Simulation summary

cubic O2Ti (Fm-3m) by DFT (LDA) → energy relative to the anatase structure 211.2 meV/atom